crystal, symmetry, system, method, result
Hf2Se3, Cc, -, "r2SCAN, from the Fermi surface", mean intraband plasma frequency 3.02 eV
CrAl3, Pm-3m, (111) surface, r2SCAN meta-GGA, E_vac − EF 4.43 eV
Cd4Se3S, Pmn21, -, Boltzmann equation in r2SCAN+rVV10, "ratio of coherence conductivity κc to total lattice thermal conductivity κL at room temperature (BTE with the r2SCAN functional) 3.00 %; ratio of κL in the most conductive direction to that in the least conductive at room temperature (Boltzmann transport, r²SCAN) 1.13; lowest principal lattice thermal conductivity at room temperature from the phonon Boltzmann equation with r2SCAN force constants 4.41 W/m·K; mean relative phonon linewidth at room temperature (BTE, r2SCAN) 2.50 %; directionally averaged lattice thermal conductivity κL at room temperature from the r2SCAN phonon BTE 4.67 W/m·K"
NaAlP2S6, Fdd2, -, r2SCAN+rVV10, V/N 22.8 Å^3/atom
Sc4As3S, Cmmm, -, "r2SCAN, from the optical spectrum", ħω_p (Drude) 3.94 eV
rutile-type ruthenium oxide, -, -, time-dependent LDA, main peak position of the TDDFT energy-loss function 30.5 eV
CaHf3N4, P63/mmc, -, "the Boltzmann equation for a metal (r2SCAN, scaled by Ziman's formula, with PBEsol's spin-orbit correction)", "electrical resistivity due to phonon scattering at 77 K in the Ziman approximation, using r2SCAN with any correction for spin-orbit interaction 4.65 μΩ-cm"
ZnIn2GeN4, I-42m, -, HSE06+D3, V/N 13.0 Å^3/atom